Computed values

formation of GaI3⁻ and neutral GaI3 by DEA to gaseous [GaI3]2 | r²SCAN-D4//ωB97X-D3(BJ) (remark: not checked against measurements) | minimum energy thermochemically required for the reaction at 0 K -1.52 eV
a-HfO2 slab with 6.7 surface OH per nm², reaction C3H9OSi* + H2O → C3H10OSi + OH* at a full inhibitor layer of hexamethyldisilazane (bound by SiMe3(NHSiMe3) + H* → SiC3H9* + SiC3H11N; 2.5 per nm²), supercell area of 1.19 nm² | r²SCAN+rVV10 (remark: one patch of a glass that a learned potential made) | H–O separation at the saddle point for the bond that forms 1.13 Å | O–Hf separation at the saddle point for the bond that forms 2.08 Å | O–H separation at the saddle point for the bond that breaks 1.27 Å | O–Hf separation at the saddle point for the bond that breaks 2.43 Å | lower limit of the transition-state imaginary frequency 270 cm-1 | ZPE correction to E_TS (reference: separated reactants) 0.01 eV
P6₃mc phase of GaN with 2.08% of its gallium atoms replaced by zinc (9.2×10²⁰ cm⁻³), neutral dopants arranged periodically, fixed undoped r2SCAN cell, without spin-orbit interaction | LAK on r²SCAN geometries (remark: the same calculation in HSE06 missed its lab check) | absorption-edge blueshift 0.133 eV | optical effective mass of holes m*_opt 1.66 mₑ | Drude plasma frequency 0.871 eV
α-cristobalite SiO2(101) surface with 4.9 single silanol groups per nm², band of the antisymmetric deformation of CH3 bonded to N (8 modes per cell) at the reacting site after the step O-H* + HfCp(NMe2)3 → O-Hf(C5H5)(NMe2)2* + HNMe2, simulation cell of 1.6 nm² | rev-vdW-DF2 (remark: not checked against measurements; the product may have lower forms) | infrared intensity per cell for polarization perpendicular to the surface 17 km/mol
2L ZrSe2 with antiparallel AbC-AcB stacking order, with -2% biaxial strain applied, stacking notation starts at the bottom, capitals mark anions | rev-vdW-DF2 with spin-orbit coupling (remark: not checked against measurements; rough, as the gap is nearly or fully closed) | valence band maximum at the Γ point with respect to the top-surface vacuum level -5.343 eV | layer-projected weight of the valence band maximum (VBM) on layer 1 from the bottom 54 % | layer-projected weight of the valence band maximum (VBM) on layer 2 from the bottom 46 % | CB edge position (M point) vs. top vacuum level -5.400 eV | layer 1 character of the conduction-band minimum (bottom layer = 1) 5 % | layer 2 character of the conduction-band minimum (bottom layer = 1) 95 %
decomposition of adsorbed Ti(NH3)I3 to adsorbed TiI3 and adsorbed NH3 on N/Ti-terminated TiN(100) | harmonic transition-state theory on optB88-vdW//rev-vdW-DF2 (remark: the same calculation in rev-vdW-DF2 missed its lab check on barriers; the saddle has no imaginary mode on a rigid slab; a lower minimum than the products' lies just after the saddle) | log10 of the backward rate constant in site⁻¹ s⁻¹ at 300 °C and unit coverages 10.0
Σ51 (551)[1-10] symmetric tilt grain boundary in rock-salt MgO | DFT (r2SCAN) (remark: not checked against measurements; a lower structure may exist) | work of separation relative to the crystal's relaxed free surfaces 4.15 J/m2
VRh3 [Pm-3m], averaged over orientations, single crystal with fully diffuse surfaces | r²SCAN + a Boltzmann size-effect model (remark: not checked against measurements; its bulk resistivity comes from a calculation that missed its lab check) | ρ_film (5 nm, 295 K) 19.3 uOhm cm | ρ_film (10 nm, 295 K) 14.9 uOhm cm | ρ_film (20 nm, 295 K) 12.6 uOhm cm | ρ_film (50 nm, 295 K) 11.1 uOhm cm
the aqueous cleavage of the Si-O bond of SiF2-O in the ring SiF2O(SiH2O)4 (a cluster model of SiO2) by HF2⁻, 3 further explicit waters, etchant at 1 mol/L, associative path | ωB97M-V/SMD//B3LYP-D4 (remark: this method missed its lab check) | Gibbs free energy change at 25 °C on going from the separated reactants to transition state 4 (breaking of the Si-O bond) -4.7 kJ mol⁻¹ | G_rel of the product complex (25 °C, reference: infinitely separated reactants) -17.4 kJ mol⁻¹
gaseous Fe(acac), name: (acetylacetonato)iron | ωB97M-V//ωB97X-D3(BJ) (remark: a ground state's spin is unsure) | relative electronic energy of the quartet state (sextet = 0) -0.03 eV
the gas-phase dissociative electron attachment e⁻ + NbOBr3 → NbBr3 + O⁻ | ωB97M-V//ωB97X-D3(BJ) (remark: not checked against measurements; unsure, as CCSD(T) disagrees) | minimum energy thermochemically required for the reaction at 0 K 5.80 eV
freestanding (0001)-oriented film of wurtzite AlN (P63mc, 6 cation layers thick), 2×2 surface unit cell (33 Å²) with 3 each of OH⁻ and H⁺ adsorbed on the positive and negative sides, respectively | HSE06 on r²SCAN+rVV10 geometries (remark: not checked against measurements; sensitive to the arrangement of H) | vacuum level difference between the polar faces (positive minus negative) 1.61 eV